Calculated properties

* Sr₂AlBiO₆ (strontium aluminum bismuth oxide) [Fm3̄m, cubic], pressurized to 3 GPa: r2SCAN+D3(BJ) mean electron effective mass 0.24 electron masses
* ordered Ba₀.₅Ca₀.₅FCl [R3̄m, rhombohedral], pressurized to 4 GPa: PBE mean electron effective mass 0.93 electron masses
* Lu₄Ti₃O₁₂ (lutetium titanium oxide) [R3̄, rhombohedral], pressurized to 16 GPa: r2SCAN mean electron effective mass 1.37 electron masses
* tetragonal BaO₃Ti: PBEsol mean electron effective mass 0.59 electron masses [experiment: electron mass 6.5 m_e (n-type)]
* Mg4ZnO5 [I4/m]: PBE+D3(BJ) mean electron effective mass 0.32 electron masses
* Pb₃Hf₂SnO₉ (lead hafnium tin oxide) [P4/mmm, tetragonal]: PBE mean electron effective mass 0.30 electron masses
* ordered ZnSe₀.₄Te₀.₆ [R3m, rhombohedral], biaxially strained by +1% in the (101̄0) plane: PBE mean electron effective mass 0.07 electron masses
* LiBiZr₂Se₆ (lithium bismuth zirconium selenide) [Pmm2, orthorhombic]: PBEsol (remark: doubtful) mean electron effective mass 0.52 electron masses